Si3Ge2Sn (Imm2), (100) surface, 8.1 Å film, hydrogen-capped
functional: GGA-PBE
calculated band gap: 0.89 eV